Computed values

antimony(V) selenide (space group P21/c)
functional: PBEsol
calculated direct gap E_g,dir: 0.842 eV

NbRe2 (space group P-3m1)
functional: PBEsol
volume per atom: 16 Å³ per atom

Al3P2As (space group P3m1), uniaxial strain ε = -2.4% along [0001]
functional: PBE
energy difference ΔE with respect to the unstrained lattice: 5.457 meV/atom
uniaxial normal stress (compression negative): -3.341 GPa

Au4GdSi2 (space group P42/mmc)
functional: PBE+U
a-axis length: 4.368 Å
lattice parameter c: 27.51 Å

Sn3Cd3Mg2O8 (space group C2)
functional: r2SCAN
m_e*: 1.04 mₑ

Zr2SrBa3O8 (space group Amm2), uniaxial strain ε = +3% along [001]
functional: SevenNet-l3i5 (machine-learned potential)
volume per atom: 17 Å³ per atom

In2PBr (space group P-6m2)
functional: rev-vdW-DF2
direction-averaged hole mass m_h (harmonic mean): 3.159 mₑ

AlSc3O6 (space group R3)
functional: r2SCAN
remark: doubtful
direction-averaged hole mass m_h (harmonic mean): 1.376 mₑ

NbTaN (space group P3m1)
functional: PBEsol
a-axis length: 3.099 Å
lattice parameter c: 4.797 Å
volumetric mass density: 11.98 g/cc
mean distance to the closest neighbouring atom: 2.152 Å

NbHfGe2O8 (space group I-4)
functional: PBE
volumetric mass density: 7.198 g/cc
mean distance to the closest neighbouring atom: 1.877 Å
a-axis length: 4.916 Å
lattice parameter c: 10.40 Å
Nb-site bond length averaged over the 8 nearest neighbours: 2.165 Å

Zn3STe2 (space group P-3m1)
functional: PBEsol
density of electronic states g(E) within roughly 0.2 eV on either side of the Fermi level: 0.353 states/eV per atom

Nb2AsP (space group Cc), +1.6% equibiaxial strain in (001)
functional: PBEsol
volume per atom: 17 Å³ per atom